compound & symmetry & theory & remark & energy of formation [eV per atom] \\
\hline
orthorhombic RbGeCl$_{3}$ & Cmcm, no. 63 & DFT-r2SCAN & - & -1.42 \\
orthorhombic LuRu$_{2}$GeC & Cmcm, no. 63 & DFT-PBEsol & - & -0.44 \\
monoclinic Ba$_{4}$RhP & C2/m, no. 12 & DFT-r2SCAN & - & -0.62 \\
rhombohedral Mg$_{4}$Rh$_{2}$IrAu & R$\bar{3}$m, no. 166 & DFT (LDA) & doubtful: it includes the strain energy of another functional's geometry & -0.47 \\